DFT results

LDA run on trigonal ScB₂As₃ (#164) (remark: doubtful: it includes the strain energy of another functional's geometry) finished: ΔHf = 0.08 eV atom⁻¹
PBEsol run on Ba2H3NSe6 (P-62m) finished: ΔHf = -0.50 eV atom⁻¹
rev-vdW-DF2 run on monoclinic TaPtSe₄ (#10) (remark: doubtful: it includes the strain energy of another functional's geometry) finished: ΔHf = -0.46 eV atom⁻¹
PET-OMat-S+D3(BJ) (machine-learned potential) run on W2SSe3 (P-6m2), P-6m2 order with 20% unlike pairs finished: ΔHf = -0.65 eV atom⁻¹
PBE+D3(BJ) run on orthorhombic LaGaSe₃ (#74) (remark: doubtful: it includes the strain energy of another functional's geometry) finished: ΔHf = -1.14 eV atom⁻¹
PBE run on orthorhombic DyFe₄Si₂ (#31) finished: ΔHf = -0.47 eV atom⁻¹
PBEsol run on tetragonal Pb₂HfSnO₆ (#123) finished: ΔHf = -1.99 eV atom⁻¹
PET-MAD-S 1.6 (machine-learned potential) run on trigonal ordered GaAs₀.₅Sb₀.₅ (#156) finished: ΔHf = -0.30 eV atom⁻¹
PET-OMat-S+D3(BJ) (machine-learned potential) run on In2GaSb3 (I-4m2) finished: ΔHf = -0.04 eV atom⁻¹
PBE run on rhombohedral Cu₂TiWO₆ (#146) finished: ΔHf = -1.79 eV atom⁻¹
MACE-MPA-0 (machine-learned potential) run on monoclinic TiSiN₂O (#8) finished: ΔHf = -1.77 eV atom⁻¹
PBE run on TaMo (P4/nmm) finished: ΔHf = -0.13 eV atom⁻¹